First-principles data

| Formula | Case | Method | Highest occupied level of the slab (before the step, relative to vacuum) [eV] | Lowest unoccupied level of the slab (before the step, relative to vacuum) [eV] | Change in the cell's outward dipole (at the transition state, from the surface before the step) [e Å] |
|---|---|---|---|---|---|
| α-cristobalite SiO₂(101) slab terminated by 4.9 single Si–OH groups per nm² of surface | etch step (*O)2(*S)SiF + HF(g) → (*O)2SiF2 + *SH (HF breaking the Si-S back bond; S in place of one of the site's O neighbours), computational cell spanning 1.63 nm² in the surface plane | r²SCAN+rVV10 | -7.26 | -1.59 | 0.02 |